DFT results

Hf₀.₅Zr₀.₅O₂ + 6.25 at.% Fe (cation basis), orthorhombic Pbca, antipolar, with 1.56% of O sites empty to balance the dopant charge, cell and ions relaxed to zero stress, single Hf₁₅Zr₁₅Fe₂O₆₃ SQS cell | DFT-LDA (remark: not checked against measurements) | relative energy with respect to the ferroelectric Pca2_1 phase: -10.5 meV per formula unit
ZrO₂ + 18.8 at.% Lu (cation basis), orthorhombic Pbca, antipolar, with 4.69% of O sites empty to balance the dopant charge, cell and ions relaxed to zero stress, single Zr₂₆Lu₆O₆₁ SQS cell | r2SCAN+rVV10 (remark: not checked against measurements; the polar phase is strongly distorted; a more distorted form of the stress-free antipolar phase is lower) | relative energy with respect to the ferroelectric Pca2_1 phase: -3.2 meV per formula unit
antipolar Pbca phase of HfO₂ with Al and Ta substituted on 12.5% and 12.5% of the cation sites, respectively, cell and ions relaxed to zero stress, single Hf₂₄Al₄Ta₄O₆₄ SQS cell | HSE06 on r2SCAN+rVV10 geometries (remark: not checked against measurements) | relative energy with respect to the ferroelectric Pca2_1 phase: 34.8 meV per formula unit
nonpolar orthorhombic Pbcn polymorph of Hf₀.₅Zr₀.₅O₂ at cation fractions of 3.12% Ga and 3.12% Ta, cell and ions relaxed to zero stress, single Hf₁₅Zr₁₅GaTaO₆₄ SQS cell | DFT (PBEsol) (remark: not checked against measurements) | relative energy with respect to the ferroelectric Pca2_1 phase: 65.4 meV per formula unit
tetragonal (P42/nmc) Hf0.25Zr0.75O2 with Ce on 3.12% of the cation sites, stress-free, one quasi-random Zr24Hf7CeO64 cell | HSE06 on r2SCAN+rVV10 geometries (remark: the same calculation in r2SCAN+rVV10 missed its lab check) | relative energy with respect to the ferroelectric Pca2_1 phase: 36.2 meV per formula unit
HfO₂ + 6.25 at.% Pb (cation basis), orthorhombic Pbca, antipolar, with 3.12% of O sites empty to balance the dopant charge, cell and ions relaxed to zero stress, single Hf₃₀Pb₂O₆₂ SQS cell | r2SCAN+rVV10 (remark: not checked against measurements) | relative energy with respect to the ferroelectric Pca2_1 phase: -19.4 meV per formula unit
P42/nmc-phase Hf₀.₅Zr₀.₅O₂ whose cation sites are 9.38% Mn and whose O sites are 4.69% vacant, the vacancies compensating the dopant, cell and ions relaxed to zero stress, single Zr₁₅Hf₁₄Mn₃O₆₁ SQS cell | HSE06 on r2SCAN+rVV10 geometries (remark: the same calculation in r2SCAN+rVV10 missed its lab check; the tetragonal cell is distorted, and is tetragonal only on average; an electronic state is unsure) | relative energy with respect to the ferroelectric Pca2_1 phase: -30.1 meV per formula unit
HfO₂ with the monoclinic P21/c structure, Al acceptors on 6.25% of the cation sublattice, O-site vacancies (1.56%) providing charge compensation, cell and ions relaxed to zero stress, single Hf₃₀Al₂O₆₃ SQS cell | r2SCAN+rVV10 (remark: not checked against measurements) | relative energy with respect to the ferroelectric Pca2_1 phase: -42.1 meV per formula unit
P42/nmc ZrO₂ containing 6.25 cation% Sc, compensating O vacancies on 1.56% and further uncompensated O vacancies on 1.56% of the O sites, cell and ions relaxed to zero stress, single Zr₃₀Sc₂O₆₂ SQS cell | HSE06 on r2SCAN+rVV10 geometries (remark: the same calculation in r2SCAN+rVV10 missed its lab check) | relative energy with respect to the ferroelectric Pca2_1 phase: 11.4 meV per formula unit
monoclinic (P21/c) Hf0.5Zr0.5O2 with Mg on 9.38% of the cation sites and compensating vacancies on 4.69% of the O sites, stress-free, one quasi-random Zr15Hf14Mg3O61 cell | DFT-LDA (remark: not checked against measurements) | relative energy with respect to the ferroelectric Pca2_1 phase: -37.0 meV per formula unit
P42/nmc-phase Hf₀.₅Zr₀.₅O₂ whose cation sites are 9.38% Ni and whose O sites are 4.69% vacant, the vacancies compensating the dopant, cell and ions relaxed to zero stress, single Zr₁₅Hf₁₄Ni₃O₆₁ SQS cell | HSE06 on r2SCAN+rVV10 geometries (remark: the same calculation in r2SCAN+rVV10 missed its lab check; the tetragonal cell is distorted, and is tetragonal only on average) | relative energy with respect to the ferroelectric Pca2_1 phase: -10.4 meV per formula unit
Hf₀.₅Zr₀.₅O₂ + 18.8 at.% Gd (cation basis), orthorhombic Pbca, antipolar, with 4.69% of O sites empty to balance the dopant charge, cell and ions relaxed to zero stress, single Hf₁₃Zr₁₃Gd₆O₆₁ SQS cell | DFT (r2SCAN) (remark: not checked against measurements; the polar phase is strongly distorted; a more distorted form of the stress-free polar phase is lower; the antipolar phase is strongly distorted; a more distorted form of the stress-free antipolar phase is lower) | relative energy with respect to the ferroelectric Pca2_1 phase: -26.1 meV per formula unit
P42/nmc-phase Hf₀.₅Zr₀.₅O₂ whose cation sites are 6.25% V and whose anion sites are 3.12% N, cell and ions relaxed to zero stress, single Hf₁₅Zr₁₅V₂O₆₂N₂ SQS cell | HSE06 on r2SCAN+rVV10 geometries (remark: the same calculation in r2SCAN+rVV10 missed its lab check) | relative energy with respect to the ferroelectric Pca2_1 phase: 25.6 meV per formula unit
nonpolar orthorhombic Pbcn polymorph of HfO₂ at cation fractions of 6.25% In and 6.25% Ta, cell and ions relaxed to zero stress, single Hf₂₈In₂Ta₂O₆₄ SQS cell | r2SCAN+rVV10 (remark: not checked against measurements) | relative energy with respect to the ferroelectric Pca2_1 phase: 47.7 meV per formula unit
m-HfO₂ (space group P21/c) with substitutional Ta at 6.25% of cation sites and N at 3.12% of anion sites, cell and ions relaxed to zero stress, single Hf₃₀Ta₂O₆₂N₂ SQS cell | DFT (PBEsol) (remark: not checked against measurements) | relative energy with respect to the ferroelectric Pca2_1 phase: -69.3 meV per formula unit
gallium and niobium co-doped tetragonal-phase Hf₀.₅Zr₀.₅O₂ (P42/nmc), at 12.5% and 12.5% of cation sites, respectively, cell and ions relaxed to zero stress, single Hf₁₂Zr₁₂Ga₄Nb₄O₆₄ SQS cell | HSE06 on r2SCAN+rVV10 geometries (remark: the same calculation in r2SCAN+rVV10 missed its lab check; the tetragonal cell is distorted, and is tetragonal only on average) | relative energy with respect to the ferroelectric Pca2_1 phase: -20.2 meV per formula unit
tetragonal (P42/nmc) ZrO2 with La on 3.12% of the cation sites, Ga on 3.12% of the cation sites and compensating vacancies on 1.56% of the O sites, stress-free, one quasi-random Zr30LaGaO63 cell | r2SCAN+rVV10 (remark: this method missed its lab check) | relative energy with respect to the ferroelectric Pca2_1 phase: -10.9 meV per formula unit
P42/nmc HfO₂ containing 6.25 cation% Y, compensating O vacancies on 1.56% and further uncompensated O vacancies on 1.56% of the O sites, cell and ions relaxed to zero stress, single Hf₃₀Y₂O₆₂ SQS cell | DFT (PBEsol) (remark: the same calculation in r2SCAN+rVV10 missed its lab check; the tetragonal cell is distorted, and is tetragonal only on average) | relative energy with respect to the ferroelectric Pca2_1 phase: 26.2 meV per formula unit
monoclinic HfO₂ (P21/c) alloyed with Lu and Ta at 6.25% and 6.25% of the metal sites, respectively, cell and ions relaxed to zero stress, single Hf₂₈Lu₂Ta₂O₆₄ SQS cell | DFT (PBEsol) (remark: not checked against measurements) | relative energy with respect to the ferroelectric Pca2_1 phase: -56.8 meV per formula unit
ZrO₂ with the monoclinic P21/c structure, Lu acceptors on 6.25% of the cation sublattice, O-site vacancies (1.56%) providing charge compensation, cell and ions relaxed to zero stress, single Zr₃₀Lu₂O₆₃ SQS cell | r2SCAN+rVV10 (remark: not checked against measurements) | relative energy with respect to the ferroelectric Pca2_1 phase: -29.8 meV per formula unit
antipolar Pbca phase of HfO₂ with Al and Ta substituted on 6.25% and 6.25% of the cation sites, respectively, cell and ions relaxed to zero stress, single Hf₂₈Al₂Ta₂O₆₄ SQS cell | DFT (r2SCAN) (remark: not checked against measurements) | relative energy with respect to the ferroelectric Pca2_1 phase: 6.1 meV per formula unit
antipolar Pbca phase of Hf₀.₅Zr₀.₅O₂ with Lu and Ta substituted on 3.12% and 3.12% of the cation sites, respectively, cell and ions relaxed to zero stress, single Hf₁₅Zr₁₅LuTaO₆₄ SQS cell | DFT-LDA (remark: not checked against measurements) | relative energy with respect to the ferroelectric Pca2_1 phase: -16.3 meV per formula unit
ZrO₂ with the monoclinic P21/c structure, Gd acceptors on 12.5% of the cation sublattice, O-site vacancies (3.12%) providing charge compensation, cell and ions relaxed to zero stress, single Zr₂₈Gd₄O₆₂ SQS cell | r2SCAN+rVV10 (remark: not checked against measurements; a more distorted form of the stress-free polar phase is lower) | relative energy with respect to the ferroelectric Pca2_1 phase: -25.1 meV per formula unit
monoclinic (P21/c) HfO2 with Y on 6.25% of the cation sites and compensating vacancies on 1.56% of the O sites, stress-free, one quasi-random Hf30Y2O63 cell | r2SCAN+rVV10 (remark: not checked against measurements) | relative energy with respect to the ferroelectric Pca2_1 phase: -33.4 meV per formula unit
ZrO₂ + 3.12 at.% Cd (cation basis), orthorhombic Pbca, antipolar, with 1.56% of O sites empty to balance the dopant charge, cell and ions relaxed to zero stress, single Zr₃₁CdO₆₃ SQS cell | DFT (r2SCAN) (remark: not checked against measurements) | relative energy with respect to the ferroelectric Pca2_1 phase: -8.8 meV per formula unit
P42/nmc-phase HfO₂ whose cation sites are 9.38% Ni and whose O sites are 4.69% vacant, the vacancies compensating the dopant, cell and ions relaxed to zero stress, single Hf₂₉Ni₃O₆₁ SQS cell | DFT (r2SCAN) (remark: the same calculation in r2SCAN+rVV10 missed its lab check; the tetragonal cell is distorted, and is tetragonal only on average) | relative energy with respect to the ferroelectric Pca2_1 phase: -12.4 meV per formula unit
Hf₀.₅Zr₀.₅O₂ with the monoclinic P21/c structure, Co acceptors on 6.25% of the cation sublattice, O-site vacancies (3.12%) providing charge compensation, cell and ions relaxed to zero stress, single Hf₁₅Zr₁₅Co₂O₆₂ SQS cell | DFT (r2SCAN) (remark: not checked against measurements) | relative energy with respect to the ferroelectric Pca2_1 phase: -57.7 meV per formula unit
antipolar Pbca phase of Hf₀.₅Zr₀.₅O₂ with Al and Ta substituted on 12.5% and 12.5% of the cation sites, respectively, cell and ions relaxed to zero stress, single Hf₁₂Zr₁₂Al₄Ta₄O₆₄ SQS cell | r2SCAN+rVV10 (remark: not checked against measurements) | relative energy with respect to the ferroelectric Pca2_1 phase: 20.4 meV per formula unit
HfO₂ with the monoclinic P21/c structure, Sm acceptors on 12.5% of the cation sublattice, O-site vacancies (3.12%) providing charge compensation, cell and ions relaxed to zero stress, single Hf₂₈Sm₄O₆₂ SQS cell | r2SCAN+rVV10 (remark: not checked against measurements) | relative energy with respect to the ferroelectric Pca2_1 phase: -14.0 meV per formula unit
oxygen-deficient antipolar Pbca ZrO₂ with cation fractions of 6.25% Y and 6.25% Sc compensated by vacancies at 3.12% of the oxygen positions, cell and ions relaxed to zero stress, single Zr₂₈Y₂Sc₂O₆₂ SQS cell | HSE06 on r2SCAN+rVV10 geometries (remark: not checked against measurements; a more distorted form of the stress-free polar phase is lower) | relative energy with respect to the ferroelectric Pca2_1 phase: -1.7 meV per formula unit
ZrO₂ with the monoclinic P21/c structure, Zn acceptors on 3.12% of the cation sublattice, O-site vacancies (1.56%) providing charge compensation, cell and ions relaxed to zero stress, single Zr₃₁ZnO₆₃ SQS cell | DFT (r2SCAN) (remark: not checked against measurements) | relative energy with respect to the ferroelectric Pca2_1 phase: -50.1 meV per formula unit
HfO₂ with the monoclinic P21/c structure, Co acceptors on 9.38% of the cation sublattice, O-site vacancies (4.69%) providing charge compensation, cell and ions relaxed to zero stress, single Hf₂₉Co₃O₆₁ SQS cell | r2SCAN+rVV10 (remark: not checked against measurements) | relative energy with respect to the ferroelectric Pca2_1 phase: -36.5 meV per formula unit